Calculated properties

Q: What does transition-state theory on rev-vdW-DF2//r²SCAN+rVV10 (no better than guessing on published processes) give for the initial uptake of Mo(CO)6 after the inhibitor N,N-dimethylaniline (100 Pa; a layer with a one-molecule gap in each cell wherever it stays) on bare W(110) versus amorphous Si3N4 with 4.3 NH2 and 4.3 NH per nm² (precursor pressure at the surface 10 Pa) (remark: this method missed its lab check on sticking probabilities; first steps on ideal surfaces, not a film's selectivity; one patch of a glass that a learned potential made; the slab has a lower form; this approach missed its lab check on selectivity; uptake on W(110) may be too high)?
A: The log10 of the uptake rate on W(110) over that on Si3N4 (150 °C) is 13.2, the log10 of the uptake rate on W(110) over that on Si3N4 (250 °C) is 11.5 and the log10 of the uptake rate on W(110) over that on Si3N4 (350 °C) is 10.3.